| crystal | system | functional | remark | result |
|---|---|---|---|---|
| unsupported (110) nanosheet comprising 8 cationic layers of orthorhombic Pca21-ZrO2 | polar axis c, with 3 × (O replaced by 2 F) on each face per 37 Å² cell | r2SCAN on r2SCAN+rVV10 geometries | not checked against measurements; it may have no barrier to the lower form; only metastable | E_surf (mean of both faces, relative to the crystal and free HF and H2O at 0 K) -0.97 J/m2; excess energy over the bulk monoclinic (P21/c) polymorph and free HF and H2O molecules at 0 K -231.5 meV per cation; surface reaction energy for HF on the bare film, per O swapped for 2 F with H2O eliminated (negative if downhill) -2.029 eV; absolute vacuum-level difference between the two surfaces 0.13 eV |
| freestanding HfO2 membrane with (100) faces and 8 cation layers, derived from the tetragonal P42/nmc polymorph | indexed on a 3.6 × 3.6 × 5.2 Å cell, with 3 × (O replaced by 2 F) on each face per 37 Å² cell | one-shot HSE06 on r2SCAN+rVV10 orbitals and geometries | not checked against measurements; it may have no barrier to the lower form; only metastable | E_surf (mean of both faces, relative to the crystal and free HF and H2O at 0 K) -0.79 J/m2; excess energy over the bulk monoclinic (P21/c) polymorph and free HF and H2O molecules at 0 K -71.2 meV per cation |